Calculated properties

Task: estimate the BEEF-vdW result for Mo4S6TeSe (P1).
Answer: orientationally averaged effective hole mass (harmonic average) 0.985 m_e

Q: What does BLYP give for a neutral aluminum antisite on the cobalt site (Al_Co) in CoAl5 (I4/mcm) (Co-rich limit, 24-atom supercell) (remark: doubtful: it includes the strain energy of another functional's geometry)?
A: The formation enthalpy is 3.81 eV.

Q: What does HSE give for the neutral thallium vacancy (V_Tl) (site 1 of 2) in ScTl2BiS4 (P2/m) (relative to the pure elements, supercell of 32 atoms) (remark: doubtful: it includes the strain energy of another functional's geometry)?
A: The formation enthalpy is 1.33 eV.

Task: estimate the HSE result for iodine on the bromine site (I_Br) in Rb2SeBr4 (I4/mmm) (1/16 substitution).
Answer: calculated largest gap near EF 2.848 eV and calculated HOMO-LUMO gap 2.848 eV

Task: estimate the vdW-DF-cx+SOC result for Mg2CoIrSn2 (P-4m2) (remark: doubtful: it includes the strain energy of another functional's geometry).
Answer: enthalpy of mixing ΔH_mix from the P4/nmm end members MgCoSn and MgIrSn 3.876 meV atom⁻¹

Q: What does GGA-PBEsol give for BaSrSn2F12 (R-3m)?
A: The optical absorption threshold at 10 per micron is 6.159 eV, the optical reflectance for 589 nm light is 5.073 %, the refractive index at 589 nm is 1.581, the imaginary part of the refractive index at 589 nm is 0.000, the refractive index at 193 nm is 1.889 and the imaginary part of the refractive index at 193 nm is 0.237.

Task: estimate the HSE result for a neutral Cd vacancy (site 4 of 4) in Cd4Zn2Se5Te (Cm) (36-atom cell, from the pure elements) (remark: doubtful: it includes the strain energy of another functional's geometry).
Answer: formation enthalpy 4.10 eV

Q: What does DFT-LDA give for cadmium on the lanthanum site (Cd_La) in A-La2O3 (1/18 substitution) (remark: doubtful: it includes the strain energy of another functional's geometry)?
A: The substitutional energy is 8.09 eV.